reaction cyclo[CH2CHCHCHCHCH]* → C6H6* + H* on Al-terminated Al3Ti(110); rev-vdW-DF2; dTS(C-H), breaking bond: 1.55 Å; abs(ν_imag) at the TS, rigid slab: 973 cm⁻¹; total net Bader charge of the adsorbed species in the TS geometry: -0.65 e; E_ZPE(TS) − E_ZPE(IS): -0.20 eV
hexagonal palladium silicide (Pd2Si) in P-62m, suspended 0.56 nm diameter [0001]-oriented nanowire, 6 atoms per unit cell, composition Pd4Si2; PBEsol on rescaled r2SCAN geometries (remark: not checked against measurements; partly reconstructed from the ideal cut); per-atom excess energy E_exc vs. bulk (0 K): 1.181 eV per atom; excess energy per unit nominal surface area at 0 K: 1.88 J/m2
heavily tungsten-doped In2O3 (Ia-3) with 6.25% indium-site substitution (1.9×10²¹ cm⁻³), r2SCAN cell dimensions of the dopant-free crystal, periodic neutral dopants on 6-coordinate sites with O ligands, local point group 2, spin-orbit effects excluded; LAK on r2SCAN geometries (remark: not checked against measurements; another form is close in energy, and other methods may prefer it); mean energy of the minority-spin W d level in the conduction band (above the valence band edge): 5.42 eV; bottom of the minority-spin W d level in the conduction band (above the valence band edge): 4.90 eV; top of the minority-spin W d level in the conduction band (above the valence band edge): 6.34 eV; occupation of the minority-spin W d state in the CB: 0.0 %; share on W of the minority-spin W d level in the conduction band: 51 %
hexagonal cobalt (Co) in P63/mmc, (0001) cleavage through a layer of substitutional Cu on Co sites, Cu coverage 4.78 atoms nm⁻² or 1 per 4 primitive 1×1 cells, no net cell charge, cleavage through a 1.98 Å interlayer gap; DFT-PBEsol; rigid decohesion energy at an opening of 2.2 Å: 4.520 J/m2; unrelaxed W_sep at large separation: 4.856 J/m2
Si vacancy near the interface of HfO2/SiO2 on Si0.75Ge0.25(001) strained to Si, 7.3 Å into the Si0.75Ge0.25 from interface 1, the upper (001) face of Si0.75Ge0.25 against SiO2, at a site bonded to 2 Ge + 2 Si; DFT-HSE06 (remark: one site in one model; this method missed its lab check); Fermi contact coupling of 29Si at the atom carrying the most spin, charge state +1: -292.6 MHz
reaction SiOH* → OH* + Si* on Si-terminated hexagonal MoSi2(10-11); rev-vdW-DF2 (remark: this method missed its lab check); forward activation barrier from the adsorbed reactant: 0.84 eV
O_Al in NiAl(100) (Al-terminated, top-plane site), off-site relaxation of O; RPBE on rescaled rev-vdW-DF2 geometries (remark: the same calculation in rev-vdW-DF2 missed its lab check on pure metals; metastable, as the impurity lies over 1 eV lower away from the site); segregation energy E_seg with respect to the same type of site at a depth of 5.7 Å (negative if this site is favoured): -2.61 eV
hexagonal molybdenum phosphide (MoP) in P-6m2, freestanding 0.84 nm (10-10) film, 6 atomic layers thick, inequivalent surfaces, P-terminated top covered by an ordered chlorine overlayer at 9.7 atoms nm⁻²; RPBE on rescaled r2SCAN geometries (remark: this method missed its lab check on elements' work functions); (Φ_top + Φ_bottom)/2: 4.42 eV
F-substituted hydroxylated β-Ga2O3(010) (11.6 OH/nm² replaced, out of 5.8 terminal and 5.8 bridging OH/nm²), removal of one surface atom as GaF3(g), cell area 1.37 nm²; rev-vdW-DF2//r2SCAN+rVV10 (remark: not checked against measurements; a rebuilt layer, which a real surface needn't reach; an upper bound); ΔE_rem (minimum over sites found, any ligands supplied by the surface): 4.32 eV
β-Si3N4(0001) with NH2 and NH coverages of 6.0 and 6.0 nm⁻², band of the symmetric N-H stretch of NH2 bonded to Si (one mode per cell) at the reacting site before the step N-MoF5* + NH3 → N-MoF4(NH2)* + HF (earlier: MoF6 binds at N-H and loses F as HF; one surface proton had also moved), simulation cell of 1.5 nm²; DFT-PBEsol; average bond length for the stretching mode: 1.022 Å
clean monoclinic HfO2(-111), ordered monolayer of the sulfonic acid C12H26O3S (R-SO3H → RSO3* + H*, R = dodecyl, H* on a surface anion), surface density 4.58 molecules per nm², 2 in each cell; r2SCAN+rVV10 on rev-vdW-DF2 geometries (remark: this kind of calculation missed its lab check; such changes were mostly too negative); ΔΦ (vacuum level shift, no band bending): -0.64 eV
the reaction Cu(vtms)* → Cu* + vtms* on Al-terminated θ-CuAl2(001), vtms: vinyltrimethylsilane, SiC5H12; rev-vdW-DF2 (remark: the saddle has no imaginary mode on a rigid slab; the surface itself rearranges); dTS(Cu-C), breaking bond: 2.76 Å; total net Bader charge of the adsorbed species in the TS geometry: -2.36 e; E_ZPE(TS) − E_ZPE(IS): -0.04 eV
wurtzite ZnO in P63mc, vacancy of O next to a vacancy of Zn, in its lowest form at each charge; DFT-HSE06 (remark: not checked against measurements); ΔE^f (q = 0, hydrostatic, ΔV/V0 = -1.5%): 107 meV; ΔE^f (q = 0, hydrostatic, ΔV/V0 = +1.5%): -127 meV; formation energy at -2% (001) biaxial strain relative to the unstrained crystal, q = 0: 126 meV; formation energy at +2% (001) biaxial strain relative to the unstrained crystal, q = 0: -258 meV; formation enthalpy change of the defect in charge state 0 with uniaxial loading along [100] to -1% strain, preferred orientation: 23 meV; formation enthalpy change of the defect in charge state 0 with uniaxial loading along [100] to +1% strain, preferred orientation: -33 meV
ruthenium (0001) surface with adsorbed AlF, A = 1.02 nm²; r2SCAN+rVV10//rev-vdW-DF2 (remark: not checked against measurements); integral adsorption energy per adsorbate at 1.0 nm⁻² (negative if bound): -3.41 eV; integral adsorption energy per adsorbate at 7.9 nm⁻² (negative if bound): -3.90 eV; integral adsorption energy per adsorbate at 11.8 nm⁻² (negative if bound): -3.86 eV; integral adsorption energy per adsorbate at 13.8 nm⁻² (negative if bound): -3.70 eV; integral adsorption energy per adsorbate at 14.7 nm⁻² (negative if bound): -3.61 eV; integral adsorption energy per adsorbate at 15.7 nm⁻² (negative if bound): -3.54 eV
amorphous oxide with a metal composition of In:Ga:Zn = 2:3:1, O atom (bonded to 2 Ga and 2 Zn; 3.15 Å from the defect) at an O vacancy (charge +2; the missing O was bonded to 1 In and 2 Ga; nearest metals Ga at 2.2 Å, In at 2.3 Å, Ga at 2.4 Å, Ga at 3.4 Å and Zn at 3.5 Å); DFT-r2SCAN (remark: not checked against measurements; a learned potential made the glass; without the cell's charged background, about 0.2 eV higher per unit of positive charge; with the core hole its sign may differ); O 1s BE shift (initial state only) vs. mean O BE of the defect-free film: 0.40 eV; initial-state O 1s core-level binding energy shift relative to the same atom in the defect-free structure: 0.31 eV
gas-phase dissociative ionization e⁻ + PhNHMe → C6H6N (SMILES [NH]c1ccccc1) + CH3⁺ + 2 e⁻, parent molecule: N-methylaniline; ωB97M-V//ωB97X-D3(BJ); 0 K thermochemical threshold energy: 12.85 eV
Y-doped layered hexagonal GaN (8.33% of cation sites, layers held flat), epitaxially strained to the (0001) plane of the wurtzite phase at 0% biaxial strain, single Ga44Y4N48 SQS; r2SCAN+rVV10 (remark: not checked against measurements); relative energy with respect to the wurtzite film: 507.8 meV per formula unit
bromellite (beryllium oxide), W_i center; DD-RSH-CAM (remark: this charge state isn't settled); d_min(W–O), q = +6: 1.81 Å; d_min(W–O), q = +5: 1.79 Å; d_min(W–O), q = +4: 1.91 Å; d_min(W–O), q = +3: 1.98 Å; d_min(W–O), q = +2: 2.03 Å; d_min(W–O), q = +1: 2.07 Å
the aqueous equilibrium [Cu(H2O)4]⁺ + NCS⁻ ⇌ [Cu(NCS)(H2O)3] + H2O, ligand, in any protonation state: thiocyanate; PBE0-D3(BJ)/SMD//B3LYP-D4 with 12 explicit outer waters (remark: the same calculation in ωB97M-V/SMD missed its lab check; the method's mean absolute error on like measurements is 2.2 log units); log10 K_assoc at T = 25 °C: 6.4
the reaction cyclo[C(CH2CH3)(SiH)CHCHCHCH]* → cyclo[C(CH2CH3)(Si)CHCHCHCH]* + H* on Si-terminated CoSi2(111); r2SCAN+rVV10//rev-vdW-DF2 (remark: the same calculation in rev-vdW-DF2 missed its lab check); forward activation barrier from the adsorbed reactant: 0.95 eV
orthorhombic Al4Sr10Si6O in Immm, r2SCAN-relaxed structure, a < b < c; DFT-r2SCAN; areal ballistic conductance for transport normal to the (111) plane: 0.117 ×10¹⁵ S/m²
Pca2_1 Hf0.5Zr0.5O2 (100) slab in vacuum (6 cation layers), polar axis c, Hf and Zr in alternate planes, 1×2 cell, bare, doped with 2 Gd for Hf and 1 O vacancy per 51 Å² cell, dopants in the outermost cation layer at the face with the lower vacuum level before doping; r2SCAN+rVV10 (remark: not checked against measurements; the doped film is only metastable); energy of solution of bixbyite Gd2O3 with formation of monoclinic HfO2: 0.033 eV per Gd; Δ(ΔE_vac) on doping (higher minus lower vacuum-level face of the undoped film): 1.32 eV
diffusion of the interstitial H along the Σ3 (112)[1-10] symmetric tilt grain boundary in rock-salt TiN; DFT-r2SCAN (remark: not checked against measurements); migration barrier along [1-10]: 1.48 eV; migration barrier along [11-1]: 2.15 eV; lowest-direction migration energy relative to bulk: 1.19 eV; migration barrier in the easiest direction minus the bulk's, plus the segregation energy: -1.60 eV
Pca2_1 Hf0.5Zr0.5O2 (010) slab in vacuum (4 cation layers), c as the polar axis, Hf layers alternating with Zr layers, each surface carrying 2 adsorbed H2O per 27 Å²; r2SCAN+rVV10 (remark: the same calculation in HSE06 missed its lab check; sensitive to the arrangement of H; the k-mesh can miss a band edge); ionisation energy from the bulk band edge (mean of both faces): 7.00 eV
amorphous oxide with a metal composition of In:Ga:Zn = 1:3:2, Zn atom (neighbours O at 2.01, 2.01, 2.09, 2.10 and 2.21 Å; nearest metal Ga at 2.88 Å; 2.74 Å from the defect) at an O vacancy (charge +2; the missing O was bonded to 2 In and 1 Zn; nearest metals In at 2.2 Å, In at 2.5 Å, Zn at 2.7 Å, Ga at 3.4 Å and Ga at 3.5 Å); DFT-r2SCAN (remark: not checked against measurements; a learned potential made the glass; includes a lasting rearrangement of the glass; without the cell's charged background, about 0.2 eV higher per unit of positive charge; with the core hole its sign may differ); Zn 1s BE shift (initial state only) vs. mean Zn BE of the defect-free film: 0.27 eV; initial-state Zn 1s core-level binding energy shift relative to the same atom in the defect-free structure: 0.67 eV
substitutional N on the O site in amorphous In-Zn-O (In:Zn = 1:2), nearest neighbors of the original O atom: Zn (2.00 Å), In (2.08 Å), Zn (2.09 Å), In (2.09 Å); DFT-r2SCAN (remark: a learned potential made the glass; not checked against measurements, and a related check on crystals missed; one site in one model; may include the glass's own relaxation); (+1/−1) level relative to the valence band maximum: 0.81 eV
the reaction Ir(CH2CHCH2)3(g) + 1/2 [Al(N(CH3)2)3]2(g) → IrAl(s) + 3 CH3CHCH2(g) + 3 HCN(g) + 3 CH4(g); rev-vdW-DF2 (remark: this method missed its lab check, putting depositions too far uphill); reaction energy from total electronic energies: 1.49 eV; reaction free energy ΔG(T = 200 °C, pi = 1 bar for each gas): -4.94 eV; reaction free energy ΔG(T = 300 °C, pi = 1 bar for each gas): -6.15 eV; reaction free energy ΔG(T = 400 °C, pi = 1 bar for each gas): -7.35 eV
oxygen vacancy near the Al2O3/Al0.25Ga0.75N(0001) interface, 0.8 Å into the amorphous Al2O3 from interface 1, the Ga face, (0001), of Al0.25Ga0.75N against Al2O3, total charge +1, reaction: H in the O vacancy → the vacancy + H on a nearby anion; HISS (remark: one path at one site in one model; not checked against measurements); forward activation energy: 2.21 eV; reverse barrier: 0.76 eV; reaction energy, ΔE: 1.45 eV
interstitial Hf near the monoclinic HfO2(001)/amorphous SiO2 interface, on the a-SiO2 side, 1.1 Å from interface 2, bonds to O: 5 at charge +4, 6 at charge -2; DFT-HSE06 (remark: one site in one model; a metastable level; includes a wider rearrangement of the stack; the defect moves or rebonds away from this site; not converged with the cell's size; this method missed its lab check; includes rebonding); offset ΔQ of the potential energy minima in the configuration coordinate diagram, +4/+3: 16.6 amu^½ Å
clean (010) face of orthorhombic NiSi (Pnma, shortest axis b), surface Si atom (bonded to 4 Ni and Si, and to C of the adsorbate; 0.2 Å above the adsorbate-free surface's top heavy atom; one of 2 alike) beside reacted GaEt3 (split into C2H5Ga (on Ni) and 2 × C2H5 (on Si)), surface concentration Γ = 0.89 nm⁻²; PBEsol ΔSCF on r2SCAN+rVV10 geometries (remark: its lab check passed, but had no case like this; the thin slab distorts; the surface is metastable, as it has a lower form; other products may be lower); binding energy of the Si 2p3/2 photoemission line (zero at the Fermi level, calibrated using one measured line): 99.40 eV; EB(Si 2p3/2) − EB(substrate Si 2p3/2): -0.37 eV
amorphous oxide with a metal composition of In:Ga:Zn = 5:1:6, In atom (neighbours O at 2.07, 2.09, 2.13, 2.21 and 2.39 Å; nearest metal In at 3.27 Å; 2.24 Å from the defect) at an O vacancy (charge +1; the missing O was bonded to 4 In; nearest metals In at 1.7 Å, In at 2.2 Å, In at 2.3 Å, In at 2.4 Å and Zn at 3.7 Å); LAK on r2SCAN geometries (remark: not checked against measurements; a learned potential made the glass; it may ionize in a larger cell; the isotropic part lacks core polarization; this form is never the stable one in HSE06); isotropic part of the ¹¹⁵In hyperfine tensor: 337 MHz; ¹¹⁵In hyperfine interaction along the principal axis of weakest coupling: 329 MHz; ¹¹⁵In hyperfine coupling tensor principal component (intermediate in magnitude): 331 MHz; strongest principal hyperfine coupling to the indium-115 nucleus: 350 MHz
aqueous conversion of [Ca(C3H2O4)(H2O)7] (square antiprismatic, singlet, ligand bound by 1 carboxyl O) to [Ca(C3H2O4)(H2O)5] (pentagonal bipyramidal, singlet, ligand bound by 2 carboxyl O), balanced by liquid water; ligand, in any protonation state: malonate; LC-ωPBE-D3(BJ)/SMD//B3LYP-D4 with no outer waters (remark: not checked against measurements); standard Gibbs energy difference (products − reactants) at 25 °C: -15.6 kJ mol⁻¹